Calculated properties

When an Ag substitutional on Ni in Ir2 Ni1 Zr1 (P4/mmm) (substitution level 1/8) is calculated with MS-B86bl, the electronic DOS in a window of about ±0.4 eV centered on the Fermi energy is 0.757 states/eV per atom.